First-principles data

At the DFT-PBEsol level, a neutral Si vacancy (site 2 of 8) in GeSi8C [Imm2] (50-atom cell, from the pure elements) shows an energy of formation of 1.4 eV.